Computed values

Calculations on TaMo₃S₅Te₃ (Pm) (biaxial ε∥ = -1.2%, (001) plane) with r²SCAN+rVV10 yield an average DOS within approximately ±0.4 eV of the Fermi level of 0.259 states/eV per atom.

Calculations on LaYB₆C₆ (R3m) (biaxial ε∥ = +1%, (0001) plane) with PBEsol yield an average DOS within approximately ±0.4 eV of the Fermi level of 0.200 states/eV per atom, an elastic strain energy of 0.689 meV atom⁻¹ and an avg. in-plane stress (+ = tension) of 1.187 GPa.

Calculations on CaMg₁₄Nb (P6̄m2) with LDA yield an average DOS within approximately ±0.4 eV of the Fermi level of 0.600 states/eV per atom.

Calculations on Fe₂Pt₃ (R3̄m) (spins antiparallel between neighbouring (112̄0) planes) with LDA (remark: doubtful) yield an average DOS within approximately ±0.4 eV of the Fermi level of 1.236 states/eV per atom, a largest local magnetic moment (spin contribution) of 2.066 μB and an energy difference E − E(FM start) of -129.1 meV per Fe atom.

With r²SCAN+SOC, we obtain for TiTaSi₂ (Pm) (under 5 GPa) an average DOS within approximately ±0.4 eV of the Fermi level of 0.480 states/eV per atom.

With PBEsol, we obtain for Sr2TiRuO6 (P4/mcc) an average DOS within approximately ±0.4 eV of the Fermi level of 0.370 states/eV per atom.

Calculations on CoAl₃ (P4₂/mnm) with PBEsol yield an average DOS within approximately ±0.4 eV of the Fermi level of 0.315 states/eV per atom.

With PBE, we obtain for IrPt₄Al₇ (P2/m) an average DOS within approximately ±0.4 eV of the Fermi level of 0.320 states/eV per atom.

With r2SCAN, we obtain for Ti₈C₅ (R3̄m) an average DOS within approximately ±0.4 eV of the Fermi level of 0.469 states/eV per atom.

With WC, we obtain for TiNbN₂ (Imma) an average DOS within approximately ±0.4 eV of the Fermi level of 0.441 states/eV per atom.

With PBE+D3(BJ), we obtain for InB2As3 (P-6m2) an average DOS within approximately ±0.4 eV of the Fermi level of 0.297 states/eV per atom.

Calculations on Ru₆Ir (P3̄m1) (under 6 GPa) with PBEsol yield an average DOS within approximately ±0.4 eV of the Fermi level of 0.800 states/eV per atom.

Calculations on ZrTa₇Si₈ (Amm2) with r2SCAN yield an average DOS within approximately ±0.4 eV of the Fermi level of 0.350 states/eV per atom.

Calculations on ordered Sn₃.₅Ge₁.₅C (P3m1) with TPSS yield an average DOS within approximately ±0.4 eV of the Fermi level of 0.280 states/eV per atom.

Calculations on NbWMo₂S₈ (P3m1) (biaxial ε∥ = +0.75%, (0001) plane) with GFN1-xTB (tight binding) (remark: doubtful: the average over energy may be far from the value at the Fermi level itself, and can even change the other way) yield an average DOS within approximately ±0.4 eV of the Fermi level of 0.238 states/eV per atom.

With r2SCAN, we obtain for ordered W₀.₅Mo₀.₅N (P3m1) (biaxial ε∥ = +1%, (0001) plane) an average DOS within approximately ±0.4 eV of the Fermi level of 0.370 states/eV per atom.

With SCAN, we obtain for PbSi₅Ge₄C₂ (Cm) (biaxial ε∥ = +0.5%, (001) plane) an average DOS within approximately ±0.4 eV of the Fermi level of 0.090 states/eV per atom.

Calculations on VPtS₂Se₂ (P3m1) with LDA yield an average DOS within approximately ±0.4 eV of the Fermi level of 0.514 states/eV per atom, a degree of spin polarisation around EF of 43.68 % and a largest local magnetic moment (spin contribution) of 1.038 μB.

Calculations on Sr₃TiRuO₇ (I4mm) (biaxial ε∥ = -4.5%, (110) plane) with PBEsol yield an average DOS within approximately ±0.4 eV of the Fermi level of 0.291 states/eV per atom, a degree of spin polarisation around EF of 1.05 %, an elastic strain energy of 52.84 meV atom⁻¹ and an avg. in-plane stress (+ = tension) of -15.81 GPa.

With r2SCAN, we obtain for Ta₅NbC₆ (C2/m) an average DOS within approximately ±0.4 eV of the Fermi level of 0.304 states/eV per atom.

With LDA, we obtain for Li₄MoFe₃P₄ (Amm2) (biaxial ε∥ = -1%, (100) plane) an average DOS within approximately ±0.4 eV of the Fermi level of 0.593 states/eV per atom, a degree of spin polarisation around EF of -24.45 % and a largest local magnetic moment (spin contribution) of 0.974 μB.

Calculations on HfZr₂N₃ (P6̄m2) (biaxial ε∥ = -0.5%, (0001) plane) with PBEsol yield an average DOS within approximately ±0.4 eV of the Fermi level of 0.259 states/eV per atom, an elastic strain energy of 1.234 meV atom⁻¹ and an avg. in-plane stress (+ = tension) of -3.085 GPa.

Calculations on IrNi3Si8 (P4/mmm) with PBEsol yield an average DOS within approximately ±0.4 eV of the Fermi level of 0.200 states/eV per atom.

With PBE, we obtain for FeCuPdNi (Pmm2) an average DOS within approximately ±0.4 eV of the Fermi level of 0.910 states/eV per atom, a degree of spin polarisation around EF of -63.86 % and a largest local magnetic moment (spin contribution) of 3.198 μB.

With rev-vdW-DF2, we obtain for ordered VS₀.₂₅Se₀.₂₅Te₁.₅ (P3m1) an average DOS within approximately ±0.4 eV of the Fermi level of 0.637 states/eV per atom, a degree of spin polarisation around EF of -14.97 % and a largest local magnetic moment (spin contribution) of 0.863 μB.

With PBE, we obtain for FeGa₁₃ (C2/m) an average DOS within approximately ±0.4 eV of the Fermi level of 0.417 states/eV per atom.

With r²SCAN+rVV10, we obtain for Li₂Pd₃TeO₈ (R3̄m) an average DOS within approximately ±0.4 eV of the Fermi level of 0.403 states/eV per atom.

With PBE, we obtain for Fe₃Co₂Ni (P2/m) (biaxial ε∥ = +2%, (100) plane) an average DOS within approximately ±0.4 eV of the Fermi level of 0.887 states/eV per atom, a degree of spin polarisation around EF of -64.51 %, a largest local magnetic moment (spin contribution) of 2.799 μB and an avg. in-plane stress (+ = tension) of 5.843 GPa.

With PBEsol, we obtain for NiCoSi (Pnma) (remark: doubtful: the average over energy may be far from the value at the Fermi level itself, and can even change the other way) an average DOS within approximately ±0.4 eV of the Fermi level of 0.713 states/eV per atom.

Calculations on Co2Ni3Si10 (C2/m) (-2% biaxial strain in the (001) plane) with LDA yield an average DOS within approximately ±0.4 eV of the Fermi level of 0.180 states/eV per atom.

With r²SCAN+D3(BJ), we obtain for Sb (Pm3̄m) (initial space group R3̄m) (remark: doubtful) an average DOS within approximately ±0.4 eV of the Fermi level of 0.442 states/eV per atom.

Calculations on Ti₂SnMoS₈ (C2/m) (shear strain of +5.4% between the [010] and [100] directions) with r2SCAN yield an average DOS within approximately ±0.4 eV of the Fermi level of 0.380 states/eV per atom.